Computed values

Compound & Case & Functional & Shortest bond between an Rh atom of the adsorbate and an Rh atom of the surface [Å] & Shortest Cl-Rh distance (adsorbate Cl, surface Rh) [Å] & d(Rh–Cl) in the adsorbate [Å] \\
\hline
RhCl on CO-precovered Rh(211) (5.6 CO/nm²) & surface cell area 1.07 nm² & rev-vdW-DF2 & 2.55 & 2.42 & 2.35 \\